First-principles data

DFT (r2SCAN) run on orthorhombic AgCuMn4Pt2 (space group C222) finished: magnetization M = 0.0 μB per atom
r²SCAN+rVV10 run on cubic BaFeO6ScSr (space group F-43m), in the unit cell of BaSrScTiO6 finished: largest local magnetic moment (spin contribution) = 2.517 μ_B
DFT (r2SCAN) run on Ca2AgBiTe4 (space group P2/m) finished: volume per atom = 32 A^3/atom
PET-OMat-S (machine-learned potential) run on orthorhombic CrNi5 (space group Cmmm) (remark: without LO-TO splitting) finished: top zone-centre optical mode = 286 cm-1
DFT (PBEsol) run on tetragonal SnZr2 (space group I4/mmm) finished: formation energy from the elements = -0.5 eV per atom
r²SCAN+D3(BJ) run on monoclinic bismuth selenoiodide (space group P2_1/m), -1% equibiaxial strain in (100) finished: electron band mass = 0.26 m₀
r²SCAN+rVV10+SOC run on LiSc2BiO6 (space group R3), -0.75% biaxial strain in the (0001) plane finished: elastic strain energy = 1.119 meV per atom, ⟨σ∥⟩ (tension positive) = -2.066 GPa
DFT (PBEsol) run on Ag3Sn (space group P63/mmc) finished: theoretical band gap = 0.0 eV [experiment: Ag3Sn (Pmmn): band gap = 0 eV (a metal, no gap)]